According to PBEsol on r²SCAN geometries, vacancy-mediated migration of lanthanum in gold (Au) (Fm-3m) (on the Au sublattice, in a pair with one Au vacancy) (remark: the same calculation in r2SCAN missed its lab check on differences between solutes) has an activation energy of diffusion with equilibrium vacancies of 0.76 eV and an activation energy of diffusion at a fixed vacancy concentration of 0.10 eV.